First-principles data

crystal & system & theory & remark & result \\
\hline
H-covered 4H-SiC(000-1) & reaction Al(CH3)3(g) + H* → Al(CH3)2* + CH4(g) (exchange with a surface group; the two bonds swap partners) at a surface C atom, 0.98 nm² cell & r²SCAN+rVV10 & not checked against measurements & energy of adsorption of the unreacted species (exothermic taken as negative) -0.46 eV; energy of the separated products relative to the separated reactants -0.70 eV; reaction energy from isolated reactants to adsorbed products (before desorption) -0.86 eV; gaseous product desorption energy 0.16 eV \\
amorphous SiO2 slab bearing 4.1 OH per square nanometer of surface & band of the antisymmetric deformation of CH3 bonded to N (4 modes per cell) at the reacting site after the step O-H* + O-Hf(C5H5)(NMe2)2* → (O)2Hf(C5H5)(NMe2)* + HNMe2 (earlier: HfCp(NMe2)3 binds at O-H and loses NMe2 as HNMe2), A_cell = 1.5 nm² & PBEsol & not checked against measurements; one small patch, and a learned potential made the glass; the product may have lower forms & infrared intensity per cell for polarization perpendicular to the surface 7.6 km/mol \\
Fe_Ga near the interface of an a-SiO2 layer on a-InGaZnO4 (model #2) & distance from interface 1 into the amorphous InGaZnO4: 4.1 Å & TASK & one site in one model; the glass itself may hold the carrier; the same calculation in HSE06 missed its lab check & thermodynamic charge-state transition energy (+1/0) measured from the valence band top of amorphous InGaZnO4 0.02 eV \\
an isolated pair of neutral B and Cl atoms & lowest electronic state found & scalar-relativistic r²SCAN & - & ε_HOMO(R = 0.7 Å) -3.14 eV; ε_HOMO(R = 0.8 Å) -3.77 eV; ε_HOMO(R = 0.9 Å) -4.25 eV; ε_HOMO(R = 1 Å) -4.52 eV; ε_HOMO(R = 1.1 Å) -4.71 eV; ε_HOMO(R = 1.2 Å) -4.90 eV \\